Computed values

An N atom (in C4H13MoN2; bonded to 2 C and Mo; N-C 1.45 to 1.46 Å, N-Mo 1.89 Å) of the adsorbed product of the step O-Mo(NMe2)3* → O-MoH(NMe2)2* + MeN=CH2 (earlier: Mo(NMe2)4 binds at O-H and loses NMe2 as HNMe2) on α-cristobalite SiO2(101) with 4.9 single silanols per nm² (coverage 0.61 per nm²) was studied in PBEsol ΔSCF on r2SCAN+rVV10 geometries (remark: not checked against measurements; not fully relaxed in its magnetic state; the product may have lower forms), where its core-level N 1s binding-energy shift (relative to N bonded to 2 C and Mo in gaseous Mo(NMe2)4) equals 1.48 eV.
Within RPBE//r2SCAN+rVV10, the reaction 1/2 Br2(g) → Br(surface) on initially bare Ru(0001), after adsorbing 1.3 Br per nm² (0.76 nm² cell) (remark: r2SCAN+rVV10 missed its lab check) is found to have a ΔE_r averaged over coverage from 0 to this value of -1.94 eV.